Bi3SbS6 in P21/m by r2SCAN+D4 → shear modulus G 15 GPa, tensile modulus 41 GPa
Sc6PtLiI12 in R-3 by r2SCAN+rVV10 → shear modulus G 16 GPa, tensile modulus 40 GPa
TaW3 in Fm-3m by r2SCAN meta-GGA → shear modulus G 128 GPa, tensile modulus 335 GPa
Pt2NiSi3 in P212121 by r2SCAN meta-GGA → shear modulus G 82 GPa, tensile modulus 214 GPa